Computed values

B3LYP-D4/C-PCM with no outer waters predicts that [Sn(HPO4)(H2O)3](aq) (distorted seesaw, singlet, ligand bound by 1 phosphoryl O, protonated at phosphoryl O; ligand, in any protonation state: phosphate) has a maximum harmonic frequency ω_max of 3819 cm⁻¹. DFT-HSE06 predicts that N on the Al site in AlN (aluminum nitride) (charge +1, spin 1/2, about Cs symmetry, nucleus: Al with 4 N at 1.86 to 1.98 Å, 2.85 Å from the atom with the most spin, mean of 2 alike) (remark: the isotropic part lacks core polarization) has a ²⁷Al isotropic hyperfine coupling constant of 5.94 MHz and a b(²⁷Al) = (A∥ − A_iso)/2 of 1.51 MHz. binary-encounter-Bethe (BEB) theory on Hartree-Fock orbitals with an ωB97M-V threshold predicts that gaseous TaCl4(OH) (name: tetrachloro(hydroxo)tantalum) (remark: not checked against measurements; Hartree-Fock's electronic state may differ from DFT's) has an electron-impact ionization rate constant (Maxwellian EEDF, Te = 2 eV) of 1.9e-16 m³/s, an electron-impact ionization rate constant (Maxwellian EEDF, Te = 3 eV) of 2.2e-15 m³/s, an electron-impact ionization rate constant (Maxwellian EEDF, Te = 5 eV) of 1.8e-14 m³/s and an electron-impact ionization rate constant (Maxwellian EEDF, Te = 10 eV) of 1.1e-13 m³/s. PBEsol on r2SCAN geometries predicts that potassium interstitial in amorphous Al2SiO5 (q = +1, mean over supercells) (remark: not checked against measurements; a learned potential made the glass; a lower path may be missing) has an activation barrier for moving 10 Å from the ground-state site of 2.46 eV.